Computed values

a-In–Ga–Zn–O with cation ratio In:Ga:Zn = 1:4:1, O atom (bonded to 2 In and 2 Ga at 2.00 to 2.21 Å), defect-free, melt-quenched sample 1; DFT (r2SCAN) (remark: such values missed their lab check; a learned potential made the glass; the sign means little, as η is near 1); ¹⁷O C_Q: 1.43 MHz; ηQ: 0.98
reaction MoOF4(g) + 3 HCOOH(g) → Mo(s) + 3 CO2(g) + H2O(g) + 4 HF(g); ωB97M-V with measured sublimation enthalpies (remark: this method missed its lab check); reaction enthalpy at 298 K: -0.68 eV
a shorted capacitor of wurtzite ZnO (0001) between N-ended TaN(111) electrodes, 8 cation planes thick, rock-salt TaN strained to fit the film, abrupt single-domain model; r2SCAN+rVV10 (remark: this method missed its lab check; an electrode reconstructed; sensitive to the k-mesh; carriers spilled into the film in r2SCAN+rVV10, so barriers and fields reflect a pinned band edge, not the interface; includes any change in the interface's bonding); ΔΦB for electrons (P away from electrode − P toward electrode): -0.70 eV; n-type Schottky barrier shift for P away from the electrode relative to P toward it, rescaled to a thick ferroelectric layer: -0.68 eV; effective screening length of the metal–ferroelectric interface: -0.035 Å
orthorhombic ZrSi₂ in Cmcm, (110) slab, outer planes as cut: Si/Si/Zr/Zr at depths of 0.0/0.7/1.2/2.0 Å, axes: 3.7 × 14.8 × 3.7 Å; rev-vdW-DF2 (remark: not checked against measurements); work function: 4.98 eV [experimental value: ZrSi2 (Cmcm): work function = 3.95 eV]
amorphous InGaZn₄O₇ capped with amorphous HfO₂, Hf atom (bonded to 5 O at 2.00 to 2.29 Å and 1 F at 2.12 Å; bonded to the added F; 0.4 Å into the amorphous HfO2 from the interface) at an O vacancy with added F (charge +1; 0.3 Å into the amorphous InGaZn4O7 from the interface) in a stack; HSE06 ΔSCF (remark: atoms' shifts narrowly missed their lab check; one small model of the interface; the frozen core made Hf's shifts 21% too large in test molecules); Hf 4f core-level shift with respect to the mean binding energy in the interior of a-HfO₂ without the defect: 0.55 eV
the aqueous conversion of [Co(H2PO4)(H2O)5]⁺ (octahedral, quartet, ligand bound by 1 phosphoryl O, protonated at phosphoryl O ×2) to [Co(H2PO4)(H2O)4]⁺ (trigonal bipyramidal, quartet, ligand bound by 1 phosphoryl O, protonated at phosphoryl O ×2), balanced by liquid water; ligand, in any protonation state: phosphate; r2SCAN-D4/SMD//B3LYP-D4 with no outer waters (remark: not checked against measurements); ΔG⦵ at 25 °C: 23.3 kJ mol⁻¹
H₂SO₄-mediated Ga–O bond scission in the Ga₂O₃ model cluster Ga(OH)₂(H₂O)-OGa(OH)₂(H₂O) in water, explicit solvation by 3 extra waters, 1 molar etchant in preassociated form, bond from metal to entering group formed first; PBE0-D3(BJ)/SMD//B3LYP-D4 (remark: this method missed its lab check; the change with temperature is unreliable; the metal has fewer neighbors than in many solids, so may react far more easily than its film; the metal may hold too few waters; ωB97M-V's barriers on metals are below measured ones; forms with a further bridge, which can be much lower, were left out); decadic logarithm of the Eyring–Polanyi rate per bond in s⁻¹ at 80 °C with the pre-formed etchant complex at 1 mol dm⁻³: 4.4; decadic logarithm of the Eyring–Polanyi rate per bond in s⁻¹ at 160 °C with the pre-formed etchant complex at 1 mol dm⁻³: 5.9
polar orthorhombic (Pca21) HfO2 with Ba on 3.12% of the cation sites and compensating vacancies on 1.56% of the O sites, (111) film at 0% biaxial strain, one quasi-random Hf31BaO63 cell, uniform polarization reversal through the tetragonal structure; DFT (r2SCAN) (remark: not checked against measurements; the tetragonal structure is distorted); energy barrier to polarisation reversal, ΔEb: 73.8 meV per formula unit; reaction energy of polarization switching, E_final − E_initial, without dopant rearrangement: 51.9 meV per formula unit; half the switched polarization along c: 47.1 μC/cm²
amorphous Si3N4 with 4.3 NH2 and 4.3 NH per nm², reaction N-H* + Ru(PhEt)(Et-chd) → N-Ru(PhEt)(Et-chd·H)* (Ru(PhEt)(Et-chd) = (1-ethyl-1,4-cyclohexadiene)(ethylbenzene)ruthenium), 1.16 nm² cell, gas at 10 Pa; transition-state theory on optB88-vdW//r2SCAN+rVV10 (remark: r2SCAN+rVV10 missed its lab check on sticking probabilities; a lower path may exist; crowded by its periodic images; its edge-sharing tetrahedra may be unusually reactive; one patch of a glass that a learned potential made; the slab has a lower form; with estimated vibrations); log10 of the rate constant from the adsorbed state in s⁻¹ at 250 °C: -2.7
gaseous GaBr3(PMe3), name: tribromo(trimethylphosphine)gallium; binary-encounter-Bethe (BEB) theory on Hartree-Fock orbitals with an ωB97M-V threshold (remark: not checked against measurements); total electron impact ionisation cross-section at 10 eV: 0.0862 Å²; total electron impact ionisation cross-section at 12 eV: 1.32 Å²; total electron impact ionisation cross-section at 15 eV: 4.78 Å²; total electron impact ionisation cross-section at 20 eV: 10.8 Å²; total electron impact ionisation cross-section at 30 eV: 18.9 Å²; total electron impact ionisation cross-section at 50 eV: 25.0 Å²
F-decorated Σ5(001) twist GB in fcc-Rh, solute concentration per unit boundary area: 1.38 nm⁻²; DFT (r2SCAN) (remark: this method missed its lab check); most negative segregation energy among the sites, from the most stable site in bulk Rh (negative = attractive): -1.37 eV
cubic Ir in Fm3̄m, freestanding [110]-oriented nanowire, 0.63 nm in diameter,, periodic cell of 6 atoms, current parallel to the wire, at 300 K; RPBE on rescaled r2SCAN geometries (remark: not checked against measurements; the relaxation wasn't fully converged; functionals differ widely on its moments); G_ball: 8.07 G₀; specific ballistic conductance Gb/A: 1.95 ×10¹⁵ S/m²; specific ballistic conductance (G/A) divided by its bulk value: 0.979; (σ/τ)/(σ/τ)_bulk at equal constant τ: 0.587; majority-spin ballistic conductance fraction G_maj/(G_maj + G_min): 38 %
bare amorphous InGaZnO4, Ta atom (in C8H24N4Ta; bonded to 4 N, and to O of the surface) of the adsorbed product of the step Ta(NMe2)5 → Ta(NMe2)4* + NMe2*, coverage 0.86 per nm²; PBEsol ΔSCF on r2SCAN+rVV10 geometries (remark: not checked against measurements; one small patch, and a learned potential made the glass; the product may have lower forms; less sure for a transition metal in a compound); core-level Ta 4f7/2 binding-energy shift (relative to Ta bonded to 5 N in gaseous Ta(NMe2)5): 1.29 eV
As + I system (two neutral atoms in free space), ΔE = E_pair − ΣE_atom, lowest electronic state identified; scalar-relativistic r2SCAN (remark: not checked against measurements); interatomic potential energy U(r) at r = 1.3 Å: 60.02 eV; interatomic potential energy U(r) at r = 1.4 Å: 40.12 eV; interatomic potential energy U(r) at r = 1.5 Å: 26.32 eV; interatomic potential energy U(r) at r = 1.6 Å: 16.70 eV; interatomic potential energy U(r) at r = 1.8 Å: 5.483 eV; interatomic potential energy U(r) at r = 2 Å: 0.350 eV
ScF3(100) at its fivefold site, ligand transfer F* + SiCl2(CH3)2 → Cl* + SiFCl(CH3)2, which hands Cl to a top Sc atom (originally bonded to 5 F), 1.62 nm² cell; r2SCAN+rVV10; product-state length of the new Cl-Sc bond: 2.66 Å
InP in F-43m, cleavage through a sheet of interstitial H in the (110) plane, 8.11 H per nm² or 2 per primitive cell of the plane, neutral cell, cut between atomic planes 2.09 Å apart, with In and P outermost on both sides; PBEsol on rescaled r2SCAN geometries (remark: not checked against measurements; the guests' form in the crystal is probably only metastable); relaxed ΔW_sep per H atom (bulk-to-surface E_seg, negative if embrittling): -0.59 eV; relative change in relaxed work of separation with respect to the pure crystal: -55.9 %; energy per unit cross-sectional area to cleave into two relaxed surfaces: 0.609 J m-2